First-principles data

hybrid DFT (HSE06) run on N dangling bond (backed by three Ga) with added OH near the interface of Si3N4 on the polar faces of GaN, 1.0 Å inside GaN from interface 2, Si₃N₄/GaN on the (0001̄) N face (remark: one site in one model; the glass itself may hold the carrier; a lower structure may be missing; a nearby site is lower; a lower state of another sort isn't counted; its depth differs with its charge; this method missed its lab check) finished: (+1/0) charge transition level above the VBM of GaN = 0.40 eV
HISS run on near-interface O vacancy in Al₂O₃/GaN(0001), a-Al₂O₃/GaN(0001) Ga-face, interface 1, 4.8 Å into the a-Al₂O₃ (remark: one site in one model; one charge is only metastable; includes a wider rearrangement of the stack; the defect moves or rebonds away from this site; a lower structure may be missing; the same calculation in HSE06 missed its lab check) finished: (+2/+1) charge transition level above the VBM of GaN = 5.00 eV
hybrid DFT (HSE06) run on near-interface O vacancy in Al₂SiO₅/GaN(0001), 3.3 Å on the Al₂SiO₅ side of interface 2 (N-face GaN(0001̄)/a-Al₂SiO₅), 1 Al + 1 Si coordinated site (remark: one site in one model; a nearby site is lower; a lower state of another sort isn't counted; includes a wider rearrangement of the stack; a lower structure may be missing; this method missed its lab check) finished: (+2/0) charge transition level above the VBM of GaN = 2.69 eV, energy from the +2/0 defect transition level up to the GaN CBM = 0.52 eV, (+2/0) charge transition level above the VBM of amorphous Al₂SiO₅ = 3.59 eV, (+2/0) charge transition level below the CBM of amorphous Al₂SiO₅ = 2.12 eV